crystal	system	functional	remark	result
(110) surface of molybdenum with a 2×1 superstructure of oxygen in threefold hollows at half-monolayer coverage	surface Mo atom (bonded to O and 10 Mo, and to C of the adsorbate; 1.1 Å below the adsorbate-free surface's top heavy atom; one of 3 alike) beside intact adsorbed C2H4, coverage 0.89 × 10¹⁴ cm⁻²	PBEsol ΔSCF on r2SCAN+rVV10 geometries	a bond of the surface opens	Fermi-referenced Mo 3d5/2 XPS binding energy calibrated to a single measured peak 228.04 eV; ΔEB(Mo 3d5/2) relative to the substrate line 0.15 eV
silanol-terminated SiO2 (α-cristobalite, (101) face) with 4.9 single ≡Si–OH sites per nm²	Mo atom (in CH3Cl3MoO; bonded to O and 3 Cl, and to 2 O of the surface) of the adsorbed product of the step O-MoCl4* + MeOH → O-MoCl3(OMe)* + HCl (earlier: MoCl5 binds at O-H and loses Cl as HCl), coverage 0.61 × 10¹⁴ cm⁻²	r2SCAN ΔSCF on r2SCAN+rVV10 geometries	its lab check passed, but had no case like this; its calibration, in a metal, may not carry over; the product may have lower forms; about the mean of a spin-split line; functionals disagree widely; less sure for a transition metal in a compound	Mo 3d5/2 XPS binding energy referred to the vacuum level of the surface before adsorption and calibrated to a single measured peak 238.18 eV